Computed values

Formula & Case & Method & Remark & Eth (thermochemical, 0 K) [eV] \\
\hline
ionizing electron–Ni(CO)2(NH3) collision producing Ni(CO)(NH3) + CO⁺ + 2e in the gas phase & - & CCSD(T)//ωB97X-D3(BJ) & not checked against measurements & 15.11 \\
gas-phase dissociative electron attachment e⁻ + Si(O)Me2 → Si(O)Me⁻ + CH3 & - & B2GP-PLYP-D3(BJ)//ωB97X-D3(BJ) & not checked against measurements & 1.74 \\
gas-phase dissociative electron attachment e⁻ + RhCp(PMe3) → Rh(PMe3)⁻ + Cp & - & ωB97M-V//ωB97X-D3(BJ) & not checked against measurements; a ground state's spin is unsure & 2.92 \\
gas-phase dissociative ionization e⁻ + Fe(C4H6)(CO)3 → Fe(CO)3⁺ + 1,3-C4H6 + 2 e⁻ & ligand: butadiene & ωB97M-V//ωB97X-D3(BJ) & not checked against measurements; far from the other functionals & 8.95 \\
dissociative attachment of an electron to an isolated P(OH) molecule yielding OH⁻ and atomic P & - & r²SCAN-D4//ωB97X-D3(BJ) & not checked against measurements & 2.15 \\
gas-phase ion-pair formation e⁻ + CuCl(NMe3) → Cu(NMe3)⁺ + Cl⁻ + e⁻ & - & r²SCAN-D4//ωB97X-D3(BJ) & not checked against measurements & 7.26 \\
dissociative electron ionisation of an isolated CuHCl molecule into CuCl⁺, atomic hydrogen and 2 outgoing electrons & - & B2GP-PLYP-D3(BJ)//ωB97X-D3(BJ) & not checked against measurements & 10.95 \\
gas-phase dissociative electron attachment e⁻ + Ga(allyl)Me → GaMe + allyl⁻ & - & r²SCAN-D4//ωB97X-D3(BJ) & not checked against measurements & 0.46 \\
the gas-phase dissociative ionization e⁻ + IrO(OH) → IrO⁺ + OH + 2 e⁻ & - & ωB97M-V//ωB97X-D3(BJ) & not checked against measurements & 13.74 \\
I⁺ fragment ion production via e⁻ + CFI2 → CFI + I⁺ + 2e⁻ in the gas phase & - & ωB97M-V//ωB97X-D3(BJ) & not checked against measurements & 11.66 \\
gas-phase dissociative electron attachment e⁻ + BMe3(OH2) → BMe2(OH2) + CH3⁻ & - & CCSD(T)//ωB97X-D3(BJ) & not checked against measurements & 4.22 \\
dissociative electron ionisation of an isolated TeOCl molecule into TeCl⁺, atomic oxygen and 2 outgoing electrons & - & B2GP-PLYP-D3(BJ)//ωB97X-D3(BJ) & not checked against measurements & 12.36 \\